Within r²SCAN ΔSCF on r²SCAN+rVV10 geometries, a C atom (in C4F5; bonded to 2 F and 2 C) of reacted hexafluorobutadiene (split into C5H3F5 (with CH3 from the slab, with no bond to the surface) and F (on Si)) on amorphous SiO2 with 4.1 Si-CH3 per nm² (coverage 0.69 per nm²) (remark: its lab check passed, but had no case like this; one small patch, and a learned potential made the glass; other products may be lower) is found to have a C 1s binding energy (referenced to the vacuum level of the adsorbate-free surface, calibrated to one measured line) of 295.53 eV.